DFT results

* barium rhodium fluoride BaRhF6 [R-3m]: DFT (r2SCAN) total magnetic moment per atom 0.12 Bohr magnetons per atom
* Li2HgSiSSe3 [P1], 50% unlike-species pairs, P1 ordering: DFT (r2SCAN) mean atomic volume 23.3 Å³/atom